DFT results

SiH2F2(ads) → SiH2F(ads) + F(ads) on the Rh(111) surface was studied in rev-vdW-DF2 (remark: this method missed its lab check; it probably has a faster way to split; only an estimate, as no saddle converged; a reactant or product has no intact minimum), where its transition-state level on the energy profile, with the gas-phase reactant as zero equals -0.17 eV.

Within rev-vdW-DF2, the reaction MoCp(CO)2(NO)* → Mo(CO)2(NO)* + (Cp)* on Mo(110) precovered with 1.7 (Cp) per nm² (1.75 nm² cell) (remark: this method missed its lab check on clean surfaces' barriers; the barrier may be too high, as the path starts above the reactants' lowest state) is found to have a transition-state level on the energy profile, with the gas-phase reactant as zero of -3.38 eV.

Within r2SCAN+rVV10//rev-vdW-DF2, the dissociation step *SiH(CH3)3 → *SiH(CH3)2 + *CH3 on Si/Ru(0001) with 11.8 Si atoms per nm² already on the surface (slab cell with a surface area of 1.02 nm²) (remark: the same calculation in rev-vdW-DF2 missed its lab check on clean surfaces' barriers; the barrier may be too high, as the path starts above the reactants' lowest state; counts from the reactant's rearranged layer; the top may be too high, as its layer is in a higher form than the reactant's) is found to have a transition-state level on the energy profile, with the gas-phase reactant as zero of 0.79 eV.

splitting of Ir(CH2CHCH2)(CO)3* into co-products Ir(CH2CHCH2)(CO)2* and CO* on the (111) face of iridium was studied in RPBE//rev-vdW-DF2 (remark: it probably has a faster way to split), where its transition-state level on the energy profile, with the gas-phase reactant as zero equals -1.80 eV.

Within RPBE//rev-vdW-DF2, the reaction Al(CH3CH(CH2)CH3)2(dmap)* → Al(CH3CH(CH2)CH3)2* + dmap* on Al-terminated θ-CuAl2(001) (dmap: 1-dimethylamino-2-propoxide) (remark: the barrier may be too low, as DFT didn't follow the whole path; DFT didn't follow the whole path) is found to have a transition-state level on the energy profile, with the gas-phase reactant as zero of 0.79 eV.

the reaction Si2H6* → SiH3SiH2* + H* on Si-terminated C54-TiSi2(111) precovered with 8.8 Br per nm² (1.36 nm² cell) was studied in rev-vdW-DF2 (remark: this method missed its lab check on clean surfaces' barriers; the layer has a lower arrangement that the search missed; the surface itself rearranges; the search may have missed a lower arrangement of the layer; may include a further rebuilding of the surface; the layer is metastable), where its transition-state level on the energy profile, with the gas-phase reactant as zero equals 1.09 eV.